Relaxed structures from a DFT study of the reaction Cu(P(CH3)3)(Cp)* → Cu(P(CH3)3)* + (Cp)* on Al-terminated θ-CuAl2(001) precovered with 6.0 C2H5 per nm²

They can include metastable forms and reference structures, such as a clean host or a free molecule. Learned potentials proposed many of the starting structures, and made any amorphous part.

A slab (Al80C22Cu30H55), relaxed in rev-vdW-DF2 with the first 60 atoms held:
187
Lattice="13.5152 0 0 0 13.5152 0 0 0 27.5" pbc="T T F"
Al 2.275 0.068 6
Al 5.474 0.428 6
Al 13.447 2.275 6
Al 3.131 2.635 6
Al 7.681 2.771 6
Al 10.88 3.131 6
Al 5.338 4.978 6
Al 8.537 5.338 6
Al 13.087 5.474 6
Al 2.771 5.834 6
Al 10.744 7.681 6
Al 0.428 8.041 6
Al 4.978 8.177 6
Al 8.177 8.537 6
Al 2.635 10.384 6
Al 5.834 10.744 6
Al 10.384 10.88 6
Al 0.068 11.24 6
Al 8.041 13.087 6
Al 11.24 13.447 6
Cu 0 0 7.218
Cu 9.461 1.352 7.218
Cu 5.406 2.703 7.218
Cu 1.352 4.055 7.218
Cu 10.812 5.406 7.218
Cu 6.758 6.758 7.218
Cu 2.703 8.109 7.218
Cu 12.164 9.461 7.218
Cu 8.109 10.812 7.218
Cu 4.055 12.164 7.218
Al 3.987 0.924 8.435
Al 7.186 1.284 8.435
Al 11.736 1.419 8.435
Al 1.419 1.779 8.435
Al 9.393 3.627 8.435
Al 12.591 3.987 8.435
Al 3.627 4.122 8.435
Al 6.826 4.482 8.435
Al 1.284 6.33 8.435
Al 4.482 6.69 8.435
Al 9.033 6.826 8.435
Al 12.232 7.186 8.435
Al 6.69 9.033 8.435
Al 9.889 9.393 8.435
Al 0.924 9.529 8.435
Al 4.122 9.889 8.435
Al 12.096 11.736 8.435
Al 1.779 12.096 8.435
Al 6.33 12.232 8.435
Al 9.529 12.591 8.435
Cu 0 0 9.653
Cu 9.461 1.352 9.653
Cu 5.406 2.703 9.653
Cu 1.352 4.055 9.653
Cu 10.812 5.406 9.653
Cu 6.758 6.758 9.653
Cu 2.703 8.109 9.653
Cu 12.164 9.461 9.653
Cu 8.109 10.812 9.653
Cu 4.055 12.164 9.653
Al 13.136 5.532 10.747
Al 5.827 10.641 10.732
Al 5.479 0.441 10.779
Al 13.454 2.242 10.804
Al 7.707 2.833 10.846
Al 10.879 3.118 10.806
Al 5.34 5.003 10.786
Al 2.745 5.853 10.849
Al 10.698 7.704 10.787
Al 10.39 10.846 10.841
Al 0.127 11.226 10.813
Al 8.018 13.106 10.776
Al 11.245 13.455 10.842
Al 2.287 0.097 10.91
Al 3.139 2.583 10.876
Al 8.5 5.343 10.9
Al 0.465 8.08 10.878
Al 4.94 8.081 10.874
Al 8.127 8.549 10.865
Al 2.64 10.353 10.864
Cu 5.434 2.73 12.108
Cu 1.384 3.959 12.134
Cu 10.749 5.347 12.116
Cu 12.193 9.406 12.132
Cu 8.121 10.763 12.115
Cu 4.089 12.144 12.07
Cu 9.489 1.409 12.165
Cu 6.735 6.807 12.182
Cu 2.653 8.069 12.242
Cu 13.513 13.507 12.16
Al 12.583 3.819 12.896
Al 3.684 4.385 12.942
Al 4.419 9.803 12.914
Al 7.202 1.214 13.036
Al 9.134 7.049 12.979
Al 12.337 6.991 12.96
Al 12.029 11.694 12.97
Al 1.808 11.97 13.022
Al 6.366 12.21 13.008
Al 9.522 12.565 13.006
Al 4.376 0.781 13.272
Al 6.302 4.664 13.408
Al 1.421 6.103 13.517
Al 10.012 9.639 13.456
Al 11.591 0.989 13.563
Al 0.872 1.836 13.564
Al 10.006 3.431 13.557
Al 4.582 6.991 13.621
Al 7.061 8.983 13.591
Al 0.614 8.847 13.666
H 8.276 4.873 14.831
C 1.907 11.831 15.002
C 4.107 1.067 15.23
H 3.432 3.14 15.187
C 7.224 4.82 15.166
H 1.726 12.888 15.256
H 5.16 2.947 15.442
H 6.986 5.863 15.444
C 10.37 9.638 15.436
H 3.477 10.329 15.35
H 1.027 11.302 15.385
H 4.043 11.993 15.439
C 11.255 0.639 15.541
H 2.099 4.635 15.509
H 13.021 4.731 15.535
C 1.528 5.574 15.469
C 6.994 9.665 15.513
H 5.971 10.082 15.544
H 7.651 10.552 15.487
H 3.17 0.603 15.553
C 0.85 2.115 15.579
H 13.399 2.648 15.615
C 10.237 3.614 15.56
H 10.97 5.658 15.583
C 4.383 7.431 15.587
H 11.287 7.679 15.575
H 3.339 7.782 15.597
H 11.336 10.137 15.584
H 4.921 0.481 15.697
H 10.213 0.951 15.716
C 4.187 2.511 15.688
H 11.205 3.106 15.683
C 0.919 8.885 15.662
H 1.944 9.268 15.738
C 3.187 11.345 15.674
H 12.358 12.257 15.702
H 1.59 2.901 15.766
H 9.531 7.647 15.782
H 4.977 8.321 15.826
H 1.015 7.811 15.861
H 10.606 12.111 15.879
H 2.124 6.292 16.043
C 10.435 8.232 16.008
H 9.619 10.245 15.962
H 11.877 1.356 16.093
H 7.246 2.843 16.131
H 9.512 2.982 16.093
C 0.166 5.385 16.129
C 11.459 12.758 16.111
C 10.36 4.99 16.202
H 13.147 6.342 16.245
C 7.12 3.908 16.387
H 4.258 5.366 16.354
H 9.393 5.485 16.352
H 0.281 0.225 16.583
H 7.255 7.747 16.593
H 13.294 10.53 16.628
C 0.885 1.125 16.749
C 4.581 6.368 16.674
H 4.027 2.628 16.775
C 7.255 8.831 16.78
C 0.07 9.482 16.787
H 3.087 11.308 16.774
H 6.15 4.013 16.886
H 12.664 8.911 16.948
H 1.906 0.795 16.988
H 5.633 6.29 16.975
H 7.89 4.157 17.136
H 0.245 4.929 17.132
H 10.565 8.213 17.106
H 10.85 4.927 17.19
H 8.227 9.073 17.227
H 11.575 12.766 17.209
H 4.008 6.616 17.585
H 6.49 9.02 17.551
H 0.495 1.612 17.66
H 0.633 9.455 17.737
